formula & system & theory & remark & change in the slab's outward dipole per supercell on going from the initial surface to the saddle point [e Å] & Hirshfeld atomic charge q of the Si reaction center at the transition state [e] & Hirshfeld atomic charge q of the H reaction center at the transition state [e] & Hirshfeld atomic charge q of the Ti reaction center at the transition state [e] & Hirshfeld atomic charge q of the O reaction center at the transition state [e] \\
\hline
Si(100)-(2×1):H (one H per dimer atom) & reaction Si-H* + Ti(C5Me5)(OMe)3 → Si-Ti(C5Me5)(OMe)2* + MeOH (ligand exchange on a hydrogen-ended surface), 1.18 nm² supercell & r2SCAN+rVV10 & the saddle may be that of another motion & 0.94 & -0.09 & 0.08 & 0.86 & -0.19 \\